Compound	Space group	System	Method	Remark	Result
NbTiN2	P2/m	neutral niobium vacancy (V_Nb) (site 1 of 2), 24-atom cell	r2SCAN meta-GGA	-	density of states within about 0.4 eV of the Fermi level 0.362 states/eV per atom
Zn4RuSc2	P4/nmm	copper at the zinc position (Cu_Zn), 1 in 16	GGA-PBEsol	-	density of states within about 0.4 eV of the Fermi level 0.405 states/eV per atom
SnAu2Ba2As	P-6m2	zinc at the arsenic position (Zn_As), 1 in 4	HSE12s	-	density of states within about 0.4 eV of the Fermi level 0.378 states/eV per atom
AuRhFe2	P4/mmm	neutral iron-on-rhodium antisite (Fe_Rh), 32-atom cell	r2SCAN meta-GGA	-	density of states within about 0.4 eV of the Fermi level 0.617 states/eV per atom; spin polarisation near the Fermi level -62.68 %
AlSr	Cmcm	neutral aluminum vacancy (V_Al) (4-fold site), 32-atom cell	rMS-RPBEl	-	density of states within about 0.4 eV of the Fermi level 0.667 states/eV per atom
Re2W2SSe7	P1	neutral selenium vacancy (V_Se) (site 6 of 7), 24-atom cell	rVV10	-	density of states within about 0.4 eV of the Fermi level 0.381 states/eV per atom
Ca5SbP2	I4/mcm	neutral calcium self-interstitial (Ca_i), 32-atom cell	GGA-PBEsol	-	density of states within about 0.4 eV of the Fermi level 0.277 states/eV per atom
GaNiSc2	P4/mmm	neutral nickel vacancy (V_Ni), 32-atom cell	DFT-LDA	-	density of states within about 0.4 eV of the Fermi level 0.696 states/eV per atom
GaIn2As2Sb	P-3m1	germanium at the gallium position (Ge_Ga), 1 in 4	HSE03	-	density of states within about 0.4 eV of the Fermi level 0.408 states/eV per atom
GaNb3C2	P6_3/mmc	scandium at the niobium position (Sc_Nb) (3-fold site), 1 in 24	optB88-vdW	-	density of states within about 0.4 eV of the Fermi level 0.342 states/eV per atom
HfSe3	P2_1/m	platinum at the selenium position (Pt_Se) (site 1 of 3), 1 in 24	rVV10	-	density of states within about 0.4 eV of the Fermi level 0.148 states/eV per atom
MoW3Ta3	Cm	-	DFT-LDA	-	density of states within about 0.4 eV of the Fermi level 0.636 states/eV per atom
Rh2PuSi2	I4/mmm	gallium at the silicon position (Ga_Si), 1 in 10	GGA-PBEsol	not the ground state	density of states within about 0.4 eV of the Fermi level 1.571 states/eV per atom; spin polarisation near the Fermi level 71.77 %; net spin moment of the cell 26.81 μB; largest spin moment on one atom 4.869 μB
Co	Fm-3m	cadmium on a lattice site (Cd_Co), 1 in 27	r2SCAN meta-GGA	-	density of states within about 0.4 eV of the Fermi level 0.693 states/eV per atom; spin polarisation near the Fermi level -65.54 %; net spin moment of the cell 47.91 μB; largest spin moment on one atom 1.950 μB
Al3Cu3Ag	R3m	tin at the aluminum position (Sn_Al) (next to 3 Ag and 9 Al), 16.7% Sn	MS-B86bl	-	density of states within about 0.4 eV of the Fermi level 0.315 states/eV per atom
Co6FeGe	P-6m2	neutral hydrogen interstitial defect (H_i), 24-atom cell	r²SCAN+rVV10	-	density of states within about 0.4 eV of the Fermi level 0.837 states/eV per atom; spin polarisation near the Fermi level -65.71 %; net spin moment of the cell 38.09 μB; largest spin moment on one atom 2.961 μB